Calculated properties

compound & space group & system & theory & remark & result \\
\hline
O2SrTl2 & No. 166 & 2D slab, 2 layers & rVV10 & - & ionization potential (IP) 5.08 eV \\
Ru2Ir3Co2 & C2/m & (100) surface, 8.7 Å film & vdW-DF-cx & - & vacuum work function 4.72 eV \\
C4Hf5N (100) surface & No. 87 & 10.9 Å film & HSE03 & - & DOS within ~0.2 eV of EF 0.107 states/eV per atom \\
AuGa3Sc4 (110) surface & No. 123 & 9.4 Å film & r2SCAN & - & vacuum work function 3.96 eV \\
CuLaPdSn2 (100) surface & No. 11 & 9.1 Å film & r2SCAN+SOC & - & DOS within ~0.2 eV of EF 0.604 states/eV per atom \\
Bi2GeSe5Sn (010) surface & No. 8 & 8.7 Å film & optB86b-vdW & doubtful: it includes the strain energy of another functional's geometry & specific surface energy 0.38 J/m^2 \\
NiSiZr & No. 44 & neutral Zr self-interstitial (Zr(i)), 24-atom cell, from the pure elements & PBEsol & - & E_form 4.25 eV \\
AuCu & No. 166 & Ni incorporated on the Au sublattice (Ni(Au)), 1 in 16 & r2SCAN & - & DOS within ~0.4 eV of EF 0.320 states/eV per atom \\
Br2Nb6Pd3S16 & No. 1 & far pair & r2SCAN+D3(BJ) & - & shortest Br–Br distance 5.161 Å \\
Bi2Sb4S4Te5 & Cm & sheet, 1 layer & r2SCAN+rVV10 & - & energy of cleavage 0.29 J/m^2 \\
InO4W & No. 14 & - & r2SCAN+rVV10 & - & cell volume per atom 12.0 Å³/atom \\
AlAs2Hf6 (10-10) surface & No. 189 & 18.8 Å film & HSE06 & - & calculated VBM–CBM gap 0.00 eV \\